Calculated properties

DFT (r2SCAN) run on AgCu3 (space group #123) finished: average interband ε₂ between 800 and 2500 nm = 8.5
DFT (r2SCAN) run on B3RhV (space group #63) finished: average interband ε₂ between 800 and 2500 nm = 37
DFT (r2SCAN) run on La2Pd2Pt5Sb (space group #127) finished: average interband ε₂ between 800 and 2500 nm = 39
DFT (r2SCAN) run on AgAu2Mg (space group #139) finished: average interband ε₂ between 800 and 2500 nm = 16
DFT (r2SCAN) run on BIr2Rh4Zr2 (space group #139) finished: average interband ε₂ between 800 and 2500 nm = 28
DFT (r2SCAN) run on BaZn2SnGe (space group I4mm) finished: average interband ε₂ between 800 and 2500 nm = 20
DFT (r2SCAN) run on BNZr3 (space group #63) finished: average interband ε₂ between 800 and 2500 nm = 32
DFT (r2SCAN) run on Ca2ScRh4As3 (space group P-4m2) finished: average interband ε₂ between 800 and 2500 nm = 31
DFT (r2SCAN) run on AlPd6Ti (space group #123) finished: average interband ε₂ between 800 and 2500 nm = 37
DFT (r2SCAN) run on CoGa5Tm (space group #123) finished: average interband ε₂ between 800 and 2500 nm = 29
DFT (r2SCAN) run on GaN4Ti8 (space group #87) finished: average interband ε₂ between 800 and 2500 nm = 37
DFT (r2SCAN) run on Ba3Cu4P4 (space group #164) finished: average interband ε₂ between 800 and 2500 nm = 11
DFT (r2SCAN) run on Pt2NiIn (space group P4/mmm) finished: average interband ε₂ between 800 and 2500 nm = 43
DFT (r2SCAN) run on Ni2Sc3Sn4 (space group #12) finished: average interband ε₂ between 800 and 2500 nm = 27
DFT (r2SCAN) run on GeNiY (space group #62) finished: average interband ε₂ between 800 and 2500 nm = 18
DFT (r2SCAN) run on HfNiZn11 (space group #12) finished: average interband ε₂ between 800 and 2500 nm = 46
DFT (r2SCAN) run on In2RuY (space group #63) finished: average interband ε₂ between 800 and 2500 nm = 29
DFT (r2SCAN) run on Ge2Ir (space group #58) finished: average interband ε₂ between 800 and 2500 nm = 16
DFT (r2SCAN) run on LaMgPdSn2 (space group #119) finished: average interband ε₂ between 800 and 2500 nm = 27
DFT (r2SCAN) run on Hf2Ru3Zr (space group #164) finished: average interband ε₂ between 800 and 2500 nm = 27
DFT (r2SCAN) run on Cu4GaScTiZn (space group #123) finished: average interband ε₂ between 800 and 2500 nm = 30
DFT (r2SCAN) run on MgMn2AlGe2 (space group P4mm) finished: average interband ε₂ between 800 and 2500 nm = 18
DFT (r2SCAN) run on AuFe4Pd5 (space group #123) finished: average interband ε₂ between 800 and 2500 nm = 28
DFT (r2SCAN) run on Al4Ga3PdSr2 (space group #115) finished: average interband ε₂ between 800 and 2500 nm = 28
DFT (r2SCAN) run on AgMgSc (space group #107) finished: average interband ε₂ between 800 and 2500 nm = 24
DFT (r2SCAN) run on AlC2SSc4 (space group #187) finished: average interband ε₂ between 800 and 2500 nm = 13
DFT (r2SCAN) run on GePtSiY (space group #63) finished: average interband ε₂ between 800 and 2500 nm = 32
r2SCAN+rVV10 run on Au2Ba2Sb (space group #12) finished: average interband ε₂ between 800 and 2500 nm = 12
DFT (r2SCAN) run on Hf4Ru5Sn (space group P4/mmm) finished: average interband ε₂ between 800 and 2500 nm = 27
DFT (r2SCAN) run on BaIn2Mg3 (space group #194) finished: average interband ε₂ between 800 and 2500 nm = 34
DFT (r2SCAN) run on Y3Ir2Si4 (space group C2/m) finished: average interband ε₂ between 800 and 2500 nm = 29
r2SCAN+rVV10 run on Nb2S6Ti (space group #12) finished: average interband ε₂ between 800 and 2500 nm = 8.5